Simulation summary

Formula & System & Theory & Remark & ¹⁷O a$_{iso}$ [MHz] & Smallest-magnitude ¹⁷O A-tensor principal component [MHz] & ¹⁷O HFC tensor principal value of intermediate magnitude [MHz] & Largest-magnitude principal component of the oxygen-17 hyperfine interaction [MHz] \\
\hline
amorphous InGaZnO4 of low density (5.24 g/cm³) & O atom (neighbours Ga at 2.00 Å (which has 5 O), Ga at 2.02 Å (4 O), In at 2.25 Å (4 O), In at 2.27 Å (3 O); 3.01 Å from the defect) at an O vacancy holding one H (charge 0; as H on metal; the missing O was bonded to 2 In and 2 Zn; nearest metals In at 1.8 Å, In at 2.2 Å, Zn at 2.3 Å, Zn at 2.5 Å and Ga at 4.0 Å) & r2SCAN & not checked against measurements; a learned potential made the glass; this form is never the stable one in HSE06 & -137 & -119 & -120 & -172 \\